Computed values

| formula | system | functional | remark | log10 of the reaction probability per collision from the gas (300 °C, if the layer doesn't block it) |
|---|---|---|---|---|
| SiH₂Cl₂(a) → SiHCl₂(a) + H(a) on Si-terminated TaSi₂(101̄2) predosed to a coverage of 9.2 Cl atoms/nm² | lateral cell area: 1.53 nm² | harmonic transition-state theory on optB88-vdW//rev-vdW-DF2 | the same calculation in rev-vdW-DF2 missed its lab check on clean surfaces' barriers; the layer has a lower arrangement that the search missed; the barrier may be too high, as the path starts above the reactants' lowest state; the surface itself rearranges; counts from the reactant's rearranged layer; the top may be too high, as its layer is in a higher form than the reactant's; may include a further rebuilding of the surface; the layer is metastable | -22.1 |